Calculated properties

- amorphous InGaZnO4 (cooled at 3 K/ps), In atom (bonded to 5 O at 2.06 to 2.31 Å) (the lower in coupling of 2 such), defect-free, quenched sample 5: r2SCAN with semicore states (remark: such values missed their lab check, which had only other elements; a learned potential made the glass) ¹¹⁵In nuclear quadrupole coupling constant (C_Q) 229 MHz